First-principles data

the reaction Ir(C2H4)* → Ir* + C2H4* on Ir(211) / harmonic transition-state theory on r2SCAN+rVV10//rev-vdW-DF2 (remark: the same calculation in rev-vdW-DF2 missed its lab check on barriers) / log10 of the forward rate constant in s⁻¹ (200 °C) 5.3 / log10 of the forward rate constant in s⁻¹ (300 °C) 6.5 / log10 of the forward rate constant in s⁻¹ (400 °C) 7.3 / log10 of the backward rate constant in s⁻¹ (300 °C, per site at unit coverages) 7.3